DFT results

compound; case; functional; remark; ΔE_seg (bulk Cu substitutional reference, negative = exothermic segregation) [eV]
Ni at the Σ9 (221)[1-10] symmetric tilt grain boundary in fcc Cu; substituting on the most compressed Cu site, one solute atom per 0.77 nm²; DFT (r2SCAN); this method missed its lab check; 0.00